First-principles data

compound & symmetry & case & functional & remark & result \\
\hline
elementary step CH$_{3}$OH* → CH$_{2}$OH* + H* on N(CH$_{3}$)$_{2}$-covered Mo(110) with 4.5 preadsorbed N(CH$_{3}$)$_{2}$ per nm² & - & 1.12 nm² cell & r2SCAN+rVV10//rev-vdW-DF2 & the same calculation in rev-vdW-DF2 missed its lab check on clean surfaces' barriers; the layer rearranges into a higher form than its reference, and a lower one may exist & activation energy (E$_{a}$) relative to the adsorbed reactant state 0.68 eV; activation barrier for the back reaction starting from separately adsorbed products 1.28 eV; transition-state energy referenced to the vapor-phase reactant 0.31 eV \\
reaction SiH3CH3* → CH3* + SiH3* on Si-terminated MnP-type RhSi(011) (axes b < a < c) precovered with 8.8 Cl per nm² & - & 1.58 nm² cell & optB88-vdW//rev-vdW-DF2 & the same calculation in rev-vdW-DF2 missed its lab check on clean surfaces' barriers; a pose with a barely broken bond is lower; an adsorbed state may be short-lived; the saddle has no imaginary mode on a rigid slab & activation energy (E$_{a}$) relative to the adsorbed reactant state 1.06 eV \\
atomic N on the Pt(111) surface & - & the most weakly bound atom of an adsorbed layer of 10.6 N atoms/nm² (5 per cell), with the others left on the surface, most stable site & rev-vdW-DF2 & metastable, as a structure with two adatoms bonded lies lower & lowest of the three N normal-mode frequencies in a rigid host 506 cm^-1; median of the three nitrogen vibration frequencies in the rigid-lattice approximation 514 cm^-1; highest of the three vibrational frequencies of N (host atoms fixed) 592 cm^-1 \\
(Ca, Ta) co-doped monoclinic ZrO$_{2}$ (P21/c) with 6.25% Ca and 12.5% Ta on the cation sites & - & stress-free, one quasi-random Zr26Ta4Ca2O64 cell & r2SCAN+rVV10 & - & β 99.1 deg; V/N$_{cation}$ 34.86 Å³ \\
fragmentation of surface-bound Al(C$_{2}$H$_{5}$)$_{3}$ into Al(C$_{2}$H$_{5}$)$_{2}$ and C$_{2}$H$_{5}$ adsorbates on Al-terminated Al$_{3}$Ti(110) after preadsorption of 7.1 × 10¹⁴ Br atoms/cm² & - & 1.4 nm² cell & harmonic transition-state theory on RPBE//rev-vdW-DF2 & the surface itself rearranges; the layer has a lower arrangement that the search missed; the search may have missed a lower arrangement of the layer; may include a further rebuilding of the surface; only an estimate, as no saddle converged; may be too fast, as any rise to the separated fragments isn't counted; the reactant is unbound in this method, so this means little & log10 of the forward rate coefficient in s⁻¹ at 200 °C -12.8; log10 of the forward rate coefficient in s⁻¹ at 300 °C -8.7; log10 of the forward rate coefficient in s⁻¹ at 400 °C -5.7 \\
vanadium(III) nitride & P$\bar{6}$m2, no. 187 & Cl hopping between interstitial positions, at rest Cl takes a site of N and pushes that atom out & PBEsol on rescaled r2SCAN geometries & not checked against measurements; the lowest interstitial has a host atom off its site, which may take a high barrier to reach; in the undisturbed crystal it would dissolve less, bind to vacancies much more strongly and perhaps move faster; the small cell strains the interstitial, raising its energy; the small cell strains the saddle, raising its energy; a lower path may have been missed & diffusion barrier along [001] without ZPE correction 4.98 eV; ZPE-corrected migration barrier in the [001] direction (ZPE from r2SCAN) 4.98 eV \\
bare W(110) surface & - & F atom (bonded to 2 W of the surface; one of 2 alike) of reacted CF3 (split into CF (on W) and 2 × F (on W)), coverage 0.88 per nm² & r2SCAN ΔSCF on r2SCAN+rVV10 geometries & its lab check passed, but had no case like this; other products may be lower & F 1s core-level binding energy relative to E$_{F}$ (calibrated against one experimental peak) 684.46 eV \\
Al(CH3)3 adsorbed on Al-terminated γ-TiAl(110) precovered with 8.8 CH3 per nm² & - & 1.37 nm² cell & optB88-vdW//rev-vdW-DF2 & the same calculation in rev-vdW-DF2 missed its lab check on clean surfaces; the surface itself rearranges; an adsorbed state may be short-lived; it may split as it lands; the layer has a lower arrangement that the search missed; the search may have missed a lower arrangement of the layer; may include a further rebuilding of the surface; the layer is metastable; it binds differently on the clean surface & adsorption energy difference from the bare surface (positive if weaker) 0.31 eV \\
reduced-density amorphous InGaZnO$_{4}$ (ρ = 5.53 g cm⁻³) & - & Ga atom (bonded to 4 O; 2.80 Å from the defect) at interstitial H (charge +1; as a hydroxyl; nearest metals Zn at 2.4 Å, Ga at 2.7 Å, Zn at 2.8 Å, Ga at 2.8 Å and Zn at 2.9 Å) & HSE06 on r2SCAN geometries & such values missed their lab check; a learned potential made the glass; the sign means little, as η is near 1 & ⁷¹Ga NMR quadrupolar coupling parameter C_Q 16.0 MHz \\
MgO & Fm-3m & Na on Mg's site next to a vacancy of Mg, charge -1, spin 1, about C2v symmetry, nucleus: Mg with 6 O at 2.04 to 2.15 Å, 2.15 Å from the atom with the most spin, mean of 4 alike & DD-PBE0 on HSE06 geometries & the isotropic part lacks core polarization & ²⁵Mg isotropic hyperfine coupling constant 1.09 MHz; axial component b of the ²⁵Mg hyperfine tensor (A$_{∥}$ = A$_{iso}$ + 2b) -0.13 MHz \\
W(NH$_{2}$)$_{2}$Br$_{3}$ + NH$_{3}$ → W(NH$_{2}$)$_{3}$Br$_{2}$ + HBr (gas-phase protonolysis) & - & - & ωB97X-D3(BJ) & - & entropy of reaction at 298 K and 1 bar -3.8 J/(mol K); ΣZPE(products) − ΣZPE(reactants) -8.5 kJ/mol \\
4H-carborundum & - & point defect S$_{C}$, 4H polytype, charge +1, spin 1/2, on the hexagonal site of C, about Cs symmetry, nucleus: Si with 4 C at 1.87 to 1.89 Å, 3.12 Å from the atom with the most spin, mean of 2 alike & HSE06 & rough, as it's sensitive to the k-mesh; the isotropic part lacks core polarization & ²⁹Si A-tensor principal component of least magnitude -18.5 MHz; middle principal silicon-29 HFC value by magnitude -18.7 MHz; largest-magnitude principal value of the ²⁹Si hyperfine tensor -22.7 MHz \\